Computed values

trigonal RhNaKCl<sub>6</sub> in P312
functional: r2SCAN+rVV10
ΔH<sub>f</sub>: -1.36 eV atom⁻¹

NiAs-type nickel bismuthide in P6<sub>3</sub>/mmc
functional: r²SCAN
atomic volume: 19.2 Å³/atom

monoclinic cesium hexachlorotantalate (CsTaCl<sub>6</sub>) in C2/c
functional: r2SCAN+rVV10
calculated electronic band gap: 3.17 eV

triclinic C<sub>4</sub>H<sub>12</sub>N<sub>2</sub>O<sub>8</sub>P<sub>2</sub>Zn<sub>2</sub> in P-1
functional: r2SCAN+rVV10
m<sub>e</sub>* at 4° from [101]: 0.58 m_e
electron effective mass at 26° from the normal to the bc plane: 0.69 m_e
m<sub>e</sub>* at 9° from the (010) plane normal: 1.7 m_e